DFT results

Ca7SrBa2 in Cmmm, No. 65 / r²SCAN / magnetic moment 0.02 μB/atom
Rb2MnGeS4 in Fddd / r2SCAN+rVV10 / magnetic moment 0.00 μB/atom